crystal  space group  case  functional  remark  mean electron effective mass [electron masses]
Na2TaNbO6  P4/mmm  -  PBEsol  doubtful  0.40
ordered In0.75Ga0.25Se0.5S0.5  P3m1, #156  (0001)-plane biaxial strain: +3%  LDA  doubtful: the gap is so narrow that the bands may be inverted  0.35
Rb2KTaO8  I-42m, #121  -  PBEsol  -  1.44
NaInI2O6  Pc, #7  (001)-plane biaxial strain: -0.75%  PBEsol  doubtful  0.91
Zr2As2S  P6_3/mmc, #194  -  PBE  -  0.78
ScGe2NbO8  I-4  -1% uniaxial strain along [001]  PBE  doubtful  2.09
ordered GaSe0.5S0.5  P6_3mc, #186  +1% axial strain in the [1-100] direction  PBE+D3  -  0.15
CuH2N  I-4, #82  external pressure of 2 GPa  PBEsol  -  1.37